First-principles data

Calculations on Nb2Mo5W (space group Immm) with MACE-MPA-0 (machine-learned potential) yield a heat of formation of -0.1 eV/atom. Calculations on a neutral missing Sc atom (site 3 of 3) in Sc8C5 (space group C2/m, No. 12) (26-atom host supercell) with DFT-r2SCAN yield a mean density of states in a window of roughly ±0.4 eV centred on EF of 0.360 states/eV per atom. With PET-OMat-S (machine-learned potential), we obtain for a neutral missing C atom (site 4 of 6) in TiSi2C3 (space group Cm, No. 8) (48-atom simulation cell, with respect to the elemental phases) an E_form of 1.7 eV. With DFT-PBEsol, we obtain for ThCsS2F(010) surface (space group P21/m, No. 11) (t_film = 4.2 Å) an electron affinity (EA) of 2.2 eV. Calculations on AgCd2GaO4 (space group I-42m) with DFT-HSE06 (remark: doubtful) yield a calculated band gap of 1.1 eV. Calculations on PdEuGe3(100) surface (space group I4mm, No. 107) (t_film = 6.6 Å) with DFT-HSE06 yield an E_vac − EF of 4.1 eV. Calculations on a neutral P self-interstitial in TaCsP2O8 (space group C2/m, No. 12) (48-atom simulation cell, with respect to the elemental phases) with PET-OMat-S (machine-learned potential) yield an E_form of 2.8 eV. With DFT (LDA), we obtain for a neutral missing In atom (site 2 of 2) in In3Ca9N2 (space group P-3m1, No. 164) (28-atom host supercell) (remark: doubtful: the average over energy may be far from the value at the Fermi level itself, and can even change the other way) a mean density of states in a window of roughly ±0.4 eV centred on EF of 0.690 states/eV per atom. Calculations on GaCo6Fe5(001) surface (space group Immm, No. 71) (t_film = 17.9 Å) with optB86b-vdW yield a magnetization M of 1.9 μ_B/atom. With r2SCAN+D3(BJ), we obtain for S substituting for Se (site 3 of 5) in Ga7InTe3Se5 (space group P3m1, No. 156) (substituted fraction x = 1/15) a lattice parameter along the a axis of 3.903 Å, a lattice parameter c of 33.04 Å, a ⟨dNN⟩ (dopant site, 3-fold coordination) of 2.394 Å and a volume change per atom of -0.533 %. Calculations on Zn substituting for In in InPt4 (space group C2/c, No. 15) (substituted fraction x = 1/6) with r2SCAN+SOC yield a mean density of states in a window of roughly ±0.4 eV centred on EF of 0.616 states/eV per atom. With rev-vdW-DF2, we obtain for MnNaRb2H6(11-20) surface (space group P-3m1, No. 164) (t_film = 11.9 Å) a largest atomic spin magnetic moment of 2.169 μB. With HISS+SOC, we obtain for Sc4BBi2(001) surface (space group I4/mmm, No. 139) (t_film = 15.0 Å) an E_vac − EF of 2.7 eV. With DFT-PBEsol, we obtain for InCaF6 (space group Fm-3m, No. 225) a B0 of 52 GPa. With DFT-r2SCAN, we obtain for AlBa4 (space group I4/m, No. 87) a mean density of states in a window of roughly ±0.4 eV centred on EF of 1.005 states/eV per atom. With DFT-r2SCAN, we obtain for the (101) surface of K2MnCl4Br2 (space group I4/mmm) (22.6 Å film) a magnetization M of 0.3 μ_B/atom.